Computed values

Within DD-PBE0 on HSE06 geometries, B on Si's site next to Pt on Si's site in diamond cubic Si [Fd-3m] (charge 0, spin 1/2, about C3v symmetry, nucleus: Si with 3 Si at 2.37 to 2.39 Å and 1 Pt at 2.38 Å, 3.9 Å from the atom with the most spin, mean of 3 alike) (remark: the isotropic part lacks core polarization) is found to have a ²⁹Si Fermi contact term of -14.1 MHz and an axial component b of the ²⁹Si hyperfine tensor (A∥ = a + 2b) of -2.73 MHz.